compound & symmetry & system & functional & remark & result \\
\hline
N₂OSi₂ & Cmc2₁ & substitutional Mn on the Si site (MnSi), net spin 4 μB at charge -1 and 5 μB at charge -2 & HISS & such values missed their lab check & energy released on relaxing charge state -1 from the equilibrium geometry of charge state -2 to its own 1.14 eV; Huang–Rhys factor on the q = -1 potential energy surface, starting from the q = -2 structure 23; ħω_eff, charge state q = -1, along the -1/-2 configuration coordinate 43 meV; energy released on relaxing charge state -2 from the equilibrium geometry of charge state -1 to its own 1.14 eV; Huang–Rhys factor on the q = -2 potential energy surface, starting from the q = -1 structure 24; ħω_eff, charge state q = -2, along the -1/-2 configuration coordinate 40 meV \\
Si & Fd-3m & Tl substituting for Si at an undissociated screw dislocation, Burgers vector 1/2⟨110⟩, line along ⟨110⟩, core structure: glide set, reconstructed with a double period, one defect per 15.4 Å of line & HSE06 on r²SCAN geometries & not checked against measurements & lowest-formation-energy charge state in the dislocation core, E_F at midgap -1 e; most stable charge state in the bulk with the Fermi level at mid-gap -1 e; 0/-1 charge-state transition energy at the dislocation core, referenced to the bulk valence band edge 0.53 eV; Fermi level above the bulk VBM at which the defect in the bulk changes between charge states 0 and -1 0.20 eV \\
HfO2 & P42/nmc & La on Hf's site & r²SCAN with HSE06 band edges & this method missed its lab check & most positive thermodynamically stable charge state 1 e; minimum stable charge state -2 e \\
single Co atom adsorbed at the B step edge (triangular microfacet) of Au(111) & - & - & transition-state theory on r²SCAN+rVV10 & this method missed its lab check on barriers; only a scale, as the barrier is under 3 kT & Γ_hop per path on the terrace at 250 °C 1.8e+11 s⁻¹; Γ_hop per path on the terrace at 400 °C 2.9e+11 s⁻¹ \\
rutile (O₂Ti) & - & substitutional Ni on the Ti site (NiTi), charge +2, spin 1, about Cs symmetry, nucleus: O with 1 Ni at 1.87 Å and 2 Ti at 1.92 to 2.09 Å, 2.62 Å from the atom with the most spin & HSE06 & a lower, rearranged state exists; the ground state is unsure & p-orbital spin population in the atom's PAW sphere 0.040 electrons \\
GaInO₄Zn & P2/m & substitutional W on the In site adjacent to substitutional Hf on the In site (WIn–HfIn), with its cations ordered, on the In site with 6 O neighbours at a mean 2.19 Å and the In site with 6 O neighbours at a mean 2.19 Å, net spin 1 μB at charge +3 and 2 μB at charge +2, in a metastable form at charge +2 & HISS & the pair isn't bound at some charges; such values missed their lab check & energy released on relaxing charge state +3 from the equilibrium geometry of charge state +2 to its own 1.10 eV; Huang–Rhys factor on the q = +3 potential energy surface, starting from the q = +2 structure 24; ħω_eff, charge state q = +3, along the +3/+2 configuration coordinate 42 meV; energy released on relaxing charge state +2 from the equilibrium geometry of charge state +3 to its own 1.13 eV; Huang–Rhys factor on the q = +2 potential energy surface, starting from the q = +3 structure 25; ħω_eff, charge state q = +2, along the +3/+2 configuration coordinate 41 meV \\
OsSi & Pm-3m & - & PBEsol on rescaled r²SCAN geometries & not checked against measurements & bulk ballistic conductance per unit area along [010] at 300 K 0.445 ×10¹⁵ S/m² \\
vacuum-separated Hf₀.₅Zr₀.₅O₂ (001) slab containing 6 cation planes and constructed from the non-centrosymmetric orthorhombic structure (space group Pca2_1) & - & polar axis c, Hf and Zr in alternate planes, 1×2 cell, with 2 × (OH⁻ added on the positive face and H⁺ added on the negative face), doped with 2 Lu for Hf and 1 O vacancy per 53 Å² cell, dopants in the middle layers & PBEsol on r²SCAN+rVV10 geometries & not checked against measurements; includes a rearrangement of a face; sensitive to the arrangement of H; its sign can depend on which middle layer the dopants took & vacuum-level step change ΔΔE_vac (doped minus undoped, positive minus negative side of the polarisation) -1.15 eV \\
aqueous [Co(CH2N5)2(OH)(H2O)]⁻ & - & tetrahedral, quartet, ligand bound by 2 ring N; ligand, in any protonation state: 5-aminotetrazolate & B3LYP-D4/C-PCM with no outer waters & - & max. harmonic vib. freq. 3817 cm⁻¹ \\
MoSSe (Se-Mo-S upward) atop MoSSe (S-Mo-Se upward) in the stacking halfway from AbA BcB to AbA CaC & - & at +4% biaxial strain, sites lettered from the bottom, anions in capitals & LDA & not checked against measurements & energy measured from that of the AbA BcB registry 22.20 meV per unit cell; van der Waals gap (distance between facing atomic planes) 3.156 angstrom \\
I adatom on Ru(0001) precovered with 2.9 PF₃ per nm² & - & 1.02 nm² cell & RPBE//rev-vdW-DF2 & the same calculation in rev-vdW-DF2 missed its lab check on clean surfaces & adsorption energy, with more negative values meaning stronger binding -2.86 eV; weakening of adsorption relative to the clean surface (positive if weaker) 0.11 eV \\
amorphous Ta₂O₅ with a surface OH concentration of 4.7 × 10¹⁴ cm⁻² & - & etch step HBr(g) → Br (held as an anion, near the surface but with no covalent bond to it) + H (on 1 O) (HBr splitting its H-Br bond, starting over Ta and O), 1.27 nm² cell & rev-vdW-DF2//r²SCAN+rVV10 & not checked against measurements; one patch of a glass that a learned potential made; the surface is metastable, as it has a lower form & E_ads = E(surface + reactant) − E(surface) − E(reactant) -0.40 eV; E(product) − E(separated reactants) -0.91 eV \\